First-principles data

With DFT (PBEsol), we obtain for neutral magnesium on the bismuth site (Mg_{Bi}) in Mg₄Bi₃ [I-43d] (28-atom supercell, Bi-rich conditions) an E_f of 0.89 eV. Calculations on a neutral hafnium self-interstitial (Hfᵢ) in SrHfO₃ (strontium hafnate) [R-3] (30-atom supercell, referenced to the pure elements) with DFT (r2SCAN) (remark: doubtful: two programs disagree under PBEsol) yield an E_f of 4.11 eV. With vdW-DF-cx, we obtain for a neutral La-on-In antisite in CsCl-type LaIn [Pm-3m] (32-atom cell, In-rich) (remark: doubtful: it includes the strain energy of another functional's geometry) an E_f of 2.35 eV. Calculations on a neutral Ba vacancy in Ba2CuGa3Al4 [P-4m2] (30-atom cell, from the pure elements) with DFT (PBEsol) yield an E_f of 3.38 eV. With PET-OMat-S (machine-learned potential), we obtain for a neutral gallium self-interstitial (Gaᵢ) in Ga₃NP₂ [I-4m2] (30-atom supercell, referenced to the pure elements) an E_f of 1.43 eV. With hybrid DFT (HSE06), we obtain for a neutral Ti vacancy in TiPd6Bi [P4/mmm] (32-atom cell, from the pure elements) (remark: doubtful: it includes the strain energy of another functional's geometry) an E_f of 3.19 eV. Calculations on a neutral Zr vacancy (14-fold site) in MgZr6N [P-1] (24-atom cell, from the pure elements) with DFT (PBEsol) yield an E_f of 2.73 eV. With r2SCAN+SOC, we obtain for the neutral arsenic vacancy (V_{As}) in InAl₃As₂Sb₂ [P-4m2] (32-atom supercell, referenced to the pure elements) (remark: doubtful: it includes the strain energy of another functional's geometry) an E_f of 3.53 eV.